First-principles data

[r2SCAN meta-GGA] C dangling bond back-bonded to three Si atoms near the interface of SiO2 on the polar (0001) and (000-1) faces of 4H-SiC, 0.8 Å into the 4H-SiC from interface 2, the C face, (000-1), of 4H-SiC against SiO2, total charge 0, reaction: C-F + H2O → C-OH + HF (remark: one path at one site in one model; an end point may not be fully relaxed; the reactants have a lower arrangement; only H's modes are counted, with one too many at the saddle; not checked against measurements): ZPE correction to Ea,fwd with ordinary hydrogen (protium) = -0.001 eV, ΔE_ZPE‡ (forward, D) = -0.001 eV, change in reverse barrier height due to zero-point energy, H case = 0.022 eV, ZPVE correction to the reverse reaction barrier with D = 0.016 eV, zero-point energy contribution to ΔE of reaction, with hydrogen = -0.023 eV, reaction-energy shift from zero-point motion for ²H = -0.016 eV
[r2SCAN meta-GGA] O-vacancy defect near the Hf0.5Zr0.5O2(100) (orthorhombic)/SiO2 (amorphous) interface, 0.7 Å into the orthorhombic Hf0.5Zr0.5O2 from interface 1, total charge +2, reaction: H in the O vacancy + H on a nearby anion → the vacancy + H2 (remark: one path at one site in one model; only H's modes are counted; not checked against measurements): ZPE correction to Ea,fwd with ordinary hydrogen (protium) = -0.117 eV, ΔE_ZPE‡ (forward, D) = -0.083 eV, change in reverse barrier height due to zero-point energy, H case = -0.065 eV, ZPVE correction to the reverse reaction barrier with D = -0.046 eV, zero-point energy contribution to ΔE of reaction, with hydrogen = -0.052 eV, reaction-energy shift from zero-point motion for ²H = -0.037 eV
[r2SCAN meta-GGA] an O vacancy near the interface of HfO2/SiO2 on Si0.75Ge0.25(001) strained to Si, 2.6 Å into the amorphous SiO2 from interface 1, the upper (001) face of Si0.75Ge0.25 against SiO2, total charge 0, reaction: among the atoms of Si-Si + H2, a step that breaks H-H and forms Hf-O, Si-H and Si-H (remark: one path at one site in one model; a more direct path may be much lower; the reactants have a lower arrangement; only H's modes are counted; not checked against measurements): ZPE correction to Ea,fwd with ordinary hydrogen (protium) = 0.005 eV, ΔE_ZPE‡ (forward, D) = 0.004 eV, change in reverse barrier height due to zero-point energy, H case = -0.117 eV, ZPVE correction to the reverse reaction barrier with D = -0.083 eV, zero-point energy contribution to ΔE of reaction, with hydrogen = 0.122 eV, reaction-energy shift from zero-point motion for ²H = 0.087 eV
[r2SCAN meta-GGA] In dangling bond (back-bonded to two P and one O) near the Al2O3/In-terminated InP(001) interface, 0.5 Å into the InP from interface 1, the upper cation-terminated (001) face of InP against Al2O3, total charge 0, reaction: In• + H2 → In-H + H (remark: one path at one site in one model; the released atom ends up bonded, not free; only H's modes are counted; not checked against measurements): ZPE correction to Ea,fwd with ordinary hydrogen (protium) = -0.071 eV, ΔE_ZPE‡ (forward, D) = -0.050 eV, change in reverse barrier height due to zero-point energy, H case = -0.120 eV, ZPVE correction to the reverse reaction barrier with D = -0.085 eV, zero-point energy contribution to ΔE of reaction, with hydrogen = 0.049 eV, reaction-energy shift from zero-point motion for ²H = 0.035 eV
[r2SCAN meta-GGA] near-interface V_O at the cation-terminated In0.5Ga0.5As(001)/Al2O3 interface, 5.8 Å into the amorphous Al2O3 from interface 1, the upper cation-terminated (001) face of In0.5Ga0.5As against Al2O3, total charge +2, reaction: H in the O vacancy + H on a nearby anion → the vacancy + H2 (remark: one path at one site in one model; only H's modes are counted, with one too many at the saddle; not checked against measurements): ZPE correction to Ea,fwd with ordinary hydrogen (protium) = -0.058 eV, ΔE_ZPE‡ (forward, D) = -0.041 eV, change in reverse barrier height due to zero-point energy, H case = -0.013 eV, ZPVE correction to the reverse reaction barrier with D = -0.009 eV, zero-point energy contribution to ΔE of reaction, with hydrogen = -0.045 eV, reaction-energy shift from zero-point motion for ²H = -0.032 eV
[r2SCAN meta-GGA] ordinary oxygen site in the vicinity of the interface of amorphous Al2O3 on amorphous InGaZnO4, 1.6 Å into the amorphous InGaZnO4 from interface 2, total charge +1, reaction: O-H → H on another O, sought towards the channel's middle (remark: one path at one site in one model; an end point may not be fully relaxed; may include a change elsewhere in the stack; the reactants have a lower arrangement; the products have a lower arrangement; only H's modes are counted; not checked against measurements): ZPE correction to Ea,fwd with ordinary hydrogen (protium) = -0.136 eV, ΔE_ZPE‡ (forward, D) = -0.096 eV, change in reverse barrier height due to zero-point energy, H case = -0.133 eV, ZPVE correction to the reverse reaction barrier with D = -0.094 eV, zero-point energy contribution to ΔE of reaction, with hydrogen = -0.002 eV, reaction-energy shift from zero-point motion for ²H = -0.002 eV
[r2SCAN meta-GGA] Si₂Ge≡Ge• centre near the SiO2/relaxed Si0.5Ge0.5(001) interface, 0.5 Å into the Si0.5Ge0.5 from interface 2, total charge 0, reaction: Ge• + H2 → Ge-H + H (remark: one path at one site in one model; the released atom ends up bonded, not free; the reactants have a lower arrangement; only H's modes are counted, with one too many at the saddle; the same calculation in HSE06 missed its lab check): ZPE correction to Ea,fwd with ordinary hydrogen (protium) = -0.081 eV, ΔE_ZPE‡ (forward, D) = -0.057 eV, change in reverse barrier height due to zero-point energy, H case = -0.096 eV, ZPVE correction to the reverse reaction barrier with D = -0.068 eV, zero-point energy contribution to ΔE of reaction, with hydrogen = 0.015 eV, reaction-energy shift from zero-point motion for ²H = 0.011 eV
[r2SCAN meta-GGA] an O vacancy near the interface of amorphous SiO2 on amorphous InGaZnO4, 5.9 Å into the amorphous SiO2 from interface 2, total charge 0, reaction: Si-Si + H2O → Si-OH + H-Si (remark: one path at one site in one model; only H's modes are counted; not checked against measurements): ZPE correction to Ea,fwd with ordinary hydrogen (protium) = -0.145 eV, ΔE_ZPE‡ (forward, D) = -0.103 eV, change in reverse barrier height due to zero-point energy, H case = -0.092 eV, ZPVE correction to the reverse reaction barrier with D = -0.065 eV, zero-point energy contribution to ΔE of reaction, with hydrogen = -0.053 eV, reaction-energy shift from zero-point motion for ²H = -0.038 eV